MnCo3Ni4Si4 (No. 194); r2SCAN; ρ_calc: 7.46 g/cm^3; energy above the lowest-energy combination of other phases: 136 meV/atom; cohesive energy: 4.93 eV atom⁻¹; DOS(EF): 0.51 per eV per atom
Mo2Se5 (P1); r2SCAN+rVV10; ρ_calc: 6.34 g/cm^3; energy above the lowest-energy combination of other phases: 25 meV/atom; cohesive energy: 4.27 eV atom⁻¹
Hf3Si5 (Cmcm); r2SCAN; ρ_calc: 8.76 g/cm^3; energy above the lowest-energy combination of other phases: 203 meV/atom; cohesive energy: 5.74 eV atom⁻¹; DOS(EF): 0.49 per eV per atom
La3NbS5 (No. 11); r2SCAN+rVV10; ρ_calc: 5.10 g/cm^3; energy above the lowest-energy combination of other phases: 105 meV/atom; cohesive energy: 6.02 eV atom⁻¹; DOS(EF): 0.24 per eV per atom
Li3MgMn4SiAs3 (P4mm); r2SCAN; ρ_calc: 4.16 g/cm^3; cohesive energy: 3.28 eV atom⁻¹; DOS(EF): 0.065 per eV per atom
Be2InSi2N5 (No. 4); r2SCAN; ρ_calc: 4.53 g/cm^3; energy above the lowest-energy combination of other phases: 71 meV/atom; cohesive energy: 5.40 eV atom⁻¹
Hf3MoAs6 (No. 11); r2SCAN+rVV10; ρ_calc: 9.74 g/cm^3; energy above the lowest-energy combination of other phases: 39 meV/atom; cohesive energy: 5.23 eV atom⁻¹; DOS(EF): 0.32 per eV per atom
Hg4PoS3 (No. 215); r2SCAN+rVV10; ρ_calc: 8.08 g/cm^3; energy above the lowest-energy combination of other phases: 79 meV/atom; cohesive energy: 1.94 eV atom⁻¹; DOS(EF): 0.01 per eV per atom
BaAg4O3 (Cmcm); r2SCAN; ρ_calc: 7.17 g/cm^3; energy above the lowest-energy combination of other phases: 56 meV/atom; cohesive energy: 3.58 eV atom⁻¹
Nb2BeB2 (No. 127); r2SCAN; ρ_calc: 6.55 g/cm^3; cohesive energy: 6.35 eV atom⁻¹; DOS(EF): 0.405 per eV per atom
In2MoO6 (No. 13); r2SCAN+rVV10; ρ_calc: 6.40 g/cm^3; energy above the lowest-energy combination of other phases: -4 meV/atom; cohesive energy: 5.15 eV atom⁻¹
CoOF (Pmn21); r2SCAN; ρ_calc: 5.04 g/cm^3; cohesive energy: 4.49 eV atom⁻¹
Cr7SbO12 (No. 148); r2SCAN+U+rVV10; ρ_calc: 5.18 g/cm^3
Fe3(PO4)(OH)6·3H2O (Cmc21); r2SCAN+U+rVV10; ρ_calc: 2.72 g/cm^3; energy above the lowest-energy combination of other phases: 32 meV/atom
CuCoCr2Te6 (No. 189); r2SCAN+rVV10; ρ_calc: 6.47 g/cm^3; energy above the lowest-energy combination of other phases: 180 meV/atom; cohesive energy: 3.32 eV atom⁻¹; DOS(EF): 0.37 per eV per atom
Ag2ZnSnS3 (No. 9); r2SCAN+rVV10; ρ_calc: 5.56 g/cm^3; cohesive energy: 3.41 eV atom⁻¹